We ran TASK on an O vacancy with Mg in place of Hf beside it near the interface of amorphous HfO2 on amorphous In2O3 (at a depth of 0.6 Å in amorphous In2O3 from interface 1) (remark: one site in one model; shallow levels aren't counted; a nearby site is lower; a lower state of another sort isn't counted) and found that its lowest-formation-energy charge state with the Fermi level at the valence band edge of amorphous In2O3 is 2 e and its stable charge state at the CBM of amorphous In2O3 is 0.00 e.